Task: estimate the r²SCAN result for Ta2GaC in R3m.
Answer: resistivity at 300 K 15.9 μΩ cm

Task: estimate the PBEsol result for HfTaVSi6 in P2.
Answer: resistivity at 300 K 17.7 μΩ cm